First-principles data

bare (100) face of W, one impact of a neutral 15 eV He atom, incident along the normal, on a line that passes 0.70 Å from W at the top and 1.57 Å from W 1.5 Å below the top, slab at 0 K
functional: r²SCAN molecular dynamics
remark: not checked against measurements; one trajectory, not a mean
He kinetic energy after reflection: 14.39 eV
kinetic energy of reflected helium normalised to its impact energy (E/E<sub>0</sub>): 95.9 %
θ<sub>f</sub> (scattered He, from normal): 68 degrees
θ<sub>scat</sub> of reflected He (measured from the incident direction): 112 degrees

gas-phase ion-pair formation e⁻ + AlH3(NEtMe2) → AlH3⁻ + NEtMe2⁺ + e⁻
functional: PBE0-D3(BJ)//ωB97X-D3(BJ)
remark: not checked against measurements
thermochemical threshold at 0 K: 8.29 eV

two-atom system of uncharged S and Cd in free space, lowest potential curve found, separated-atom asymptote set to zero
functional: scalar-relativistic PBE0
remark: not checked against measurements
interaction energy at a separation of 1.2 Å: 46.23 eV
interaction energy at a separation of 1.3 Å: 30.07 eV
interaction energy at a separation of 1.4 Å: 19.28 eV
interaction energy at a separation of 1.5 Å: 11.98 eV
interaction energy at a separation of 1.6 Å: 7.054 eV
interaction energy at a separation of 1.8 Å: 1.615 eV

wurtzite AlN (space group P63mc), Ga on Al's site
functional: r2SCAN
Q<sub>Bader</sub>(Ga), q = 0: 1.65 e